First-principles data

* Ti-Co-Be compound TiCo₂Be (R3̄m), (011̄2) facet: DFT-r2SCAN surface energy 2.56 J/m2